| Formula | Space group | Case | Theory | Remark | Result | experimental value |
|---|---|---|---|---|---|---|
| 2H-lanthanum dibromide | P6_3/mmc, #194 | atomically thin sheet, 4 layers | DFT-LDA | - | density of states within about 0.2 eV of the Fermi level 1.428 states/eV per atom | - |
| defect chalcopyrite cadmium gallium selenide | - | - | PBE+D3 | doubtful: it includes the strain energy of another functional's geometry | formation energy -0.65 eV/atom | - |
| Si5C3Ge2 | C2, #5 | - | HSE06 hybrid DFT | - | theoretical smallest direct gap 1.195 eV | - |
| Cu3Sn | P6_3/mmc, #194 | (0001)-oriented surface, 8.5 Å film | BLYP | - | work function 4.04 eV | - |
| InGaAl4P6 | C222, #21 | neutral Li interstitial (Li(i)), 24-atom cell, from the pure elements | rSCAN | doubtful: it includes the strain energy of another functional's geometry | formation energy 0.65 eV | - |
| Ag2NiSn | P4/nmm, #129 | (100)-oriented surface, 4.2 Å film | PET-OMat-S (machine-learned potential) | - | surface energy 0.81 J/m2 | - |
| GdYGe2 | Amm2, #38 | - | PET-OMat-S (machine-learned potential) | - | volume 23.5 Å³/atom | - |
| magnesium silicon nitride | - | (110) surface slab, about 10 Å thick (on the ordered crystal's own axes), with Ge for the outermost Mg | DFT (PBE) | - | electron affinity 3.22 eV | - |
| lead difluoride | Fm-3m, #225 | (111)-oriented surface, 3.5 Å film | HSE06@PBE | - | ionization energy 8.09 eV | - |
| NiAg2Al5 | Pmm2, #25 | (110)-oriented surface, 11.6 Å film | DFT (PBEsol) | - | surface energy 0.80 J/m2 | - |
| α-Bi2Pd | - | - | DFT (PBE) | - | formation energy -0.23 eV/atom | - |
| Ir3In | Pm-3m, #221 | Zn substituting for In (Zn(In)), 1 in 8 | LAK | - | density of states within about 0.4 eV of the Fermi level 0.894 states/eV per atom | - |
| Ti3CN2 | P-3m1, #164 | (10-10)-oriented surface, 7.9 Å film | DFT (PBE) | - | work function 3.89 eV | - |
| Ga4AlSb3As2 | Imm2 | - | r2SCAN meta-GGA | - | volume 26.4 Å³/atom | - |
| NbTiN2 | P-3m1, #164 | - | DFT (PBEsol) | - | lattice constant a 2.910 Å; lattice constant c 5.526 Å; density 6.916 g/cm³; mean distance to the nearest neighbour 2.153 Å; shortest distance between two atoms 2.131 Å | - |
| O3-NaTiO2 | R-3m, #166 | - | LAK | doubtful | spin polarisation near the Fermi level 81.99 %; largest spin moment on one atom 0.868 μB | - |
| Ge3Bi2Te6 | Cm, #8 | neutral vacancy on the Te sublattice (V(Te)) (site 2 of 6), 33-atom cell | r²SCAN+rVV10 | - | density of states within about 0.4 eV of the Fermi level 0.321 states/eV per atom | - |
| SnSiO4 | P-42_1m, #113 | (100)-oriented surface, 6.7 Å film | HSE06@PBE | - | electron affinity 5.25 eV | - |
| SiGe | Imm2, #44 | As substituting for Ge (As(Ge)), under +1.2% of biaxial strain in the (110) plane, 1 in 16 | DFT (PBEsol) | - | theoretical widest gap near the Fermi level 0.282 eV; theoretical gap between filled and empty levels 0.000 eV | Si0.5Ge0.5 (alloy, amorphous): optical gap = 1.45 eV (film, hydrogenated a-Si,Ge:H, about 50 at.% Ge, glow discharge, Tauc plot) |
| ZrSnN2Cl2 | - | atomically thin sheet | DFT (PBE) | - | formation energy -0.95 eV/atom | - |
| rhombohedral antimony | - | (0001)-oriented surface, 18.4 Å film | DFT (PBEsol) | - | mean distance to the nearest neighbour 2.925 Å; distance between the film's outermost nuclei 16.32 Å; shortest distance between two atoms 2.924 Å | - |
| Ta3Ge5Si | C2 | (001) surface, 20.3 Å film | r2SCAN meta-GGA | - | density of states within about 0.2 eV of the Fermi level 0.438 states/eV per atom | - |
| GaAl4As5 | Imm2 | - | DFT-LDA | - | lattice constant a 3.992 Å; lattice constant b 19.94 Å; lattice constant c 5.634 Å | - |
| Sc3In2N5 | C2/m, #12 | - | DFT-LDA | doubtful: it includes the strain energy of another functional's geometry | formation energy -1.41 eV/atom | - |
| CdZnSn2O6 | R3, #146 | - | MACE-MPA-0 (machine-learned potential) | - | bulk modulus 129 GPa | - |
| Ta3NbO10 | Pm, #6 | - | SevenNet-0+D3(BJ) (machine-learned potential) | doubtful: it relaxed to a cell whose proportions differ from the given one's by over 8% | formation energy -2.69 eV/atom | - |
| Ta3NbC4 | P-6m2, #187 | neutral Ta-on-Nb antisite (Ta(Nb)), 32-atom cell, from the pure elements | MS2 | doubtful: it includes the strain energy of another functional's geometry | formation energy -0.19 eV | - |
| corundum-type indium sesquioxide | R-3c, #167 | (10-11)-oriented surface, 9.2 Å film | optB88-vdW | - | ionization energy 6.95 eV | In2O3 (Ia-3): ionisation energy = 8.15 eV |
| ScVNO | R3m, #160 | - | DFT (PBEsol) | doubtful | lattice constant a 3.008 Å; lattice constant c 14.85 Å; density 5.387 g/cm³; mean distance to the nearest neighbour 2.091 Å; shortest distance between two atoms 2.023 Å | - |
| In2Ga2SSe3 | P3m1, #156 | Ge substituting for Ga (Ge(Ga)) (next to 1 In and 3 Se), under +1% of biaxial strain in the (0001) plane (on the ordered crystal's own axes), 1 in 8 | PBE+D3(BJ) | doubtful: the moment doesn't fit the electron count, so bands are partly filled on this k-mesh | net spin moment of the cell 0.556 μB; largest spin moment on one atom 0.080 μB | - |
| rock-salt niobium(IV) carbide | - | (001)-oriented surface, 9.0 Å film | DFT-LDA | doubtful: it includes the strain energy of another functional's geometry | surface energy 1.86 J/m2 | NbC (Fm-3m): mean surface energy = 2.35 J/m² |
| Ta2Nb3N5 | Amm2, #38 | - | DFT (PBE) | - | density of states within about 0.2 eV of the Fermi level 0.072 states/eV per atom | - |